r2SCAN meta-GGA predicts that Zn3Al2S5Se (R3) (-0.5% biaxial strain in the (0001) plane) has a lattice constant a of 6.604 Å, a lattice constant c of 18.43 Å, a density of 3.503 g/cm³, a mean distance to the nearest neighbour of 2.297 Å, a shortest distance from S to its first shell of neighbours of 2.262 Å and a longest distance from S to its first shell of neighbours of 2.388 Å.
When CeO2 (Fm-3m) is measured, a = 5.411 Å (fluorite, powder, after six TPR/OSC redox cycles, XRD) and the density is 7132 kg/m³ (296 K). r2SCAN meta-GGA predicts that ceria (CeO2) has a lattice constant a of 5.435 Å, a density of 7.121 g/cm³, a mean distance to the nearest neighbour of 2.353 Å, a shortest distance from Ce to its first shell of neighbours of 2.353 Å and a longest distance from Ce to its first shell of neighbours of 2.353 Å.